{"formula": "slab model of the tetragonal ZrO₂ (001) surface (P42/nmc, free-standing, 6 cation layers)", "case": "top and bottom surfaces each with 1 O swapped for as many NH per 26 Å², Miller indices of the 3.6 × 3.6 × 5.2 Å cell", "xc": "r2SCAN+rVV10", "remark": "not checked against measurements", "cation sublattice layer spacing L1–L2 (L1 at the surface, both faces averaged) [Å]": 2.616, "cation sublattice layer spacing L2–L3 (L1 at the surface, both faces averaged) [Å]": 2.620, "cation sublattice layer spacing L3–L4 (L1 at the surface, both faces averaged) [Å]": 2.614}
{"formula": "m-HfO₂ (111) slab in vacuum (P21/c, 5 cation layers)", "case": "each surface carrying 4 added HF per 49 Å²", "xc": "r2SCAN+rVV10", "remark": "not checked against measurements", "cation sublattice layer spacing L1–L2 (L1 at the surface, both faces averaged) [Å]": 2.811, "cation sublattice layer spacing L2–L3 (L1 at the surface, both faces averaged) [Å]": 2.815}